DFT results

Compound; Space group; System; Theory; Remark; Result
YbLuO2Cl2; #10; -; r2SCAN+D3(BJ); -; electron band mass 1.30 mₑ
Ba2MnO3; C2/c; Rb substituting for Ba (site 2 of 2), 1 in 8; DFT-HSE06; not the ground state; substitution energy E_sub 2.33 eV
SrMg6Ga2; P4/mmm; neutral Sr vacancy, 36-atom cell, from the pure elements; r2SCAN+D4; doubtful: it includes the strain energy of another functional's geometry; energy of formation 2.95 eV
Ca2CdBi2; Cmc21; (100) surface, 4.7 Å film; vdW-DF2; doubtful: it includes the strain energy of another functional's geometry; γ_surf 0.55 J/m2
MgPd14Sb; P4/mmm; Cd substituting for Pd (site 1 of 5), 1 in 28; PET-MAD-S 1.6 (machine-learned potential); -; substitution energy E_sub -1.15 eV
cobalt phosphosulfide; #29; -; SevenNet-0 (machine-learned potential); -; "polycrystalline shear modulus in the Voigt-Reuss-Hill approximation 59.15 GPa; modulus of elasticity (Hill average) 153.4 GPa; Poisson's ratio ν_H in the Hill approximation 0.297; speed of sound (longitudinal, polycrystalline) 6.371 km s⁻¹; transverse elastic wave velocity in the polycrystal 3.425 km s⁻¹; Debye temperature from elastic wave velocities 479.5 K"
niobium trisulfide-I; #2; germanium substituting for sulfur (GeS) (site 4 of 6), 1 in 24; PET-OMat-S (machine-learned potential); doubtful: it includes the strain energy of another functional's geometry; substitution energy E_sub 2.14 eV
intermetallic Hf2CoSn (0 1 0) surface; #11; 5.4 Å film; HSEsol+SOC; -; work function Φ 4.16 eV
Ti4ZnGeC2 (11-20) surface; #187; 6.1 Å film; DFT-r2SCAN; -; "average nearest-neighbor distance 2.151 Å; vertical distance between the film's topmost and bottommost nuclei 4.608 Å; minimum atomic pair distance r_min 1.962 Å"
Sr2Sn3O8; C2/m; S substituting for O (site 2 of 3), 1 in 16; DFT-PBEsol; -; "calculated widest gap in the density of states around E_F 2.135 eV; calculated energy of the lowest unoccupied state relative to the highest occupied state 2.135 eV"
cobalt nickel arsenide (CoNiAs); #216; manganese substituting for cobalt (MnCo), 1 in 8; DFT-r2SCAN; -; electronic density of states near the Fermi level (within about 0.4 eV) 0.596 states/eV per atom
intermetallic Zr2Nb (1 0 0) surface; #129; 8.3 Å film; optPBE-vdW; -; calculated E_g 0.00 eV
intermetallic PtAu3; #123; -; DFT-r2SCAN; -; cell volume per atom 17.0 Å³/atom
strontium lanthanum copper sulfide (SrLaCuS3); #63; -; DFT-PBEsol; -; "threshold energy for strong absorption (10 per micrometer) 2.788 eV; reflectance at 589 nm 26.20 %; index of refraction n for 589 nm light 3.090; absorption index k at 589 nm 0.146; index of refraction n for 193 nm light 2.191; absorption index k at 193 nm 1.719"
intermetallic CrRu5Al4 (1 1 0) surface; #123; 6.3 Å film; DFT-PBEsol; doubtful: the cells may be in different spin or electronic states, so their differences needn't come from the stated change; electronic density of states near the Fermi level (within about 0.2 eV) 1.073 states/eV per atom
monoclinic NiTi (0 0 1) surface; -; 4.6 Å film; r2SCAN+rVV10; doubtful: it includes the strain energy of another functional's geometry; γ_surf 2.10 J/m2
intermetallic Co6Ga5Al; #65; neutral cobalt vacancy (VCo) (next to 1 Al and 7 Ga), 36-atom cell, from the pure elements; DFT-PBEsol; -; energy of formation 0.45 eV
Mo2SSe2Te; Cm; -; HISS; -; calculated E_g 1.50 eV
niobium vanadium nitride (Nb3VN5); #8; -; AM05; -; electronic density of states near the Fermi level (within about 0.4 eV) 0.361 states/eV per atom
intermetallic Sr4Mg3Al (1 1 0) surface; #123; 5.7 Å film; DFT-PBEsol; -; work function Φ 2.67 eV
Co3Ga3Ge; R-3m; neutral Co-on-Ga antisite, 28-atom cell; r2SCAN+rVV10; -; "electronic density of states near the Fermi level (within about 0.4 eV) 0.438 states/eV per atom; electron spin polarization in an energy window around E_F 1.66 %; net spin magnetization integrated over the cell 9.005 Bohr magnetons; maximum local spin moment 2.006 Bohr magnetons"
Nb5Co; Cmmm; -; MACE-MPA-0 (machine-learned potential); -; "polycrystalline shear modulus in the Voigt-Reuss-Hill approximation 44.83 GPa; modulus of elasticity (Hill average) 124.9 GPa; Poisson's ratio ν_H in the Hill approximation 0.393; speed of sound (longitudinal, polycrystalline) 5.449 km s⁻¹; transverse elastic wave velocity in the polycrystal 2.288 km s⁻¹; Debye temperature from elastic wave velocities 300.1 K"
TiCoSi; Pnma; -; DFT-PBEsol; -; electronic density of states near the Fermi level (within about 0.4 eV) 0.767 states/eV per atom
silver thioarsenate; #121; bismuth substituting for sulfur (BiS), 1 in 32; DFT (LDA); doubtful: the moment doesn't fit the electron count, so bands are partly filled on this k-mesh; "net spin magnetization integrated over the cell 0.750 Bohr magnetons; maximum local spin moment 0.359 Bohr magnetons"